First-principles data

ScTi₈Nb₈Sb₇O₄₈ in P1
functional: r2SCANh
bandgap calculated with spin–orbit coupling (SOC): 3.32 eV
density ρ: 5.29 g/cc
decomposition energy (negative if stable): 28 meV per atom

YAl₇V₂₄O₇₂ in P1̄
functional: HSE
bandgap calculated with spin–orbit coupling (SOC): 3.93 eV

Ba₈Zn₁₅SnO₂₄ in Fmm2
functional: r2SCANh
bandgap calculated with spin–orbit coupling (SOC): 1.70 eV
density ρ: 6.61 g/cc
decomposition energy (negative if stable): 84 meV per atom

Ba8Y3BiSb4O24 in Pm-3m
functional: HSE
bandgap calculated with spin–orbit coupling (SOC): 3.98 eV

Zn15BeGa8O16N8 in P1
functional: B3LYP
bandgap calculated with spin–orbit coupling (SOC): 2.99 eV
density ρ: 5.58 g/cc
decomposition energy (negative if stable): 40 meV per atom

Zr₇TiMo₁₆O₆₄ in C2/m
functional: HSE
bandgap calculated with spin–orbit coupling (SOC): 4.25 eV

Be₁₆Si₁₆SbAs₁₅P₁₆ in P1
functional: r2SCANh
bandgap calculated with spin–orbit coupling (SOC): 1.69 eV
density ρ: 3.40 g/cc
decomposition energy (negative if stable): 11 meV per atom

Ag₁₆Zn₈GeSi₇Se₃₂ in I4̄
functional: r2SCANh
bandgap calculated with spin–orbit coupling (SOC): 1.86 eV
density ρ: 5.41 g/cc
decomposition energy (negative if stable): 0 meV per atom

GaAl₇Si₁₆O₄₀(O₂)₄ in P1
functional: HSE
bandgap calculated with spin–orbit coupling (SOC): 5.58 eV

Mg₁₆Sn₁₅SiO₄₈ in R3
functional: r2SCANh
bandgap calculated with spin–orbit coupling (SOC): 4.43 eV
density ρ: 5.58 g/cc
decomposition energy (negative if stable): 31 meV per atom

HgCd₁₆Zn₇Se₁₆S₈ in Pm
functional: HSEsol
bandgap calculated with spin–orbit coupling (SOC): 1.73 eV
density ρ: 5.50 g/cc
decomposition energy (negative if stable): 23 meV per atom

Y₁₇Bi₆AlO₃₆ in P1
functional: r2SCANh
bandgap calculated with spin–orbit coupling (SOC): 3.32 eV
density ρ: 6.12 g/cc

Ba₈Sr₈HfTi₁₅O₄₈ in Imm2
functional: r2SCANh
bandgap calculated with spin–orbit coupling (SOC): 3.14 eV
density ρ: 5.77 g/cc
decomposition energy (negative if stable): 15 meV per atom

Cd₁₂Zn₃GeSe₁₆ in I4̄3m
functional: HSE
bandgap calculated with spin–orbit coupling (SOC): 1.26 eV

Mg₁₈Zn₁₈OSe₁₇S₁₈ in P3m1
functional: r2SCANh
bandgap calculated with spin–orbit coupling (SOC): 2.60 eV
density ρ: 3.67 g/cc
decomposition energy (negative if stable): 53 meV per atom

Zn₇BeTe₈O₃₂ in C2
functional: r2SCANh
bandgap calculated with spin–orbit coupling (SOC): 2.74 eV
density ρ: 6.31 g/cc
decomposition energy (negative if stable): 28 meV per atom

Tl₂₄SrHg₇Br₄₀ in I4̄m2
functional: HSEsol
bandgap calculated with spin–orbit coupling (SOC): 2.43 eV
density ρ: 6.92 g/cc
decomposition energy (negative if stable): 33 meV per atom

Ca₁₅Bi₃₂SnO₆₄ in C2/m
functional: HSE
bandgap calculated with spin–orbit coupling (SOC): 1.40 eV

CaAg₈Zn₁₅Al₈O₃₂ in I4̄
functional: r2SCANh
bandgap calculated with spin–orbit coupling (SOC): 1.69 eV
density ρ: 5.56 g/cc
decomposition energy (negative if stable): 90 meV per atom

SbB₃₁N₃₂ in Imm2
functional: HSE06+D3
bandgap calculated with spin–orbit coupling (SOC): 1.56 eV
density ρ: 2.55 g/cc
decomposition energy (negative if stable): 189 meV per atom

Be₈Cd₈Sn₁₆AsP₃₁ in P1
functional: r2SCANh
bandgap calculated with spin–orbit coupling (SOC): 1.63 eV
density ρ: 4.51 g/cc
decomposition energy (negative if stable): 31 meV per atom

La₃₆Mo₅SeO₇₂ in P1̄
functional: HSE
bandgap calculated with spin–orbit coupling (SOC): 3.68 eV

ScSb₁₅Br₄₈ in Cm
functional: HSE06+D3
bandgap calculated with spin–orbit coupling (SOC): 3.45 eV
density ρ: 4.71 g/cc
decomposition energy (negative if stable): 27 meV per atom

Ag₄Ta₇(AsF₆)F₄₂ in P1
functional: HSE
bandgap calculated with spin–orbit coupling (SOC): 3.08 eV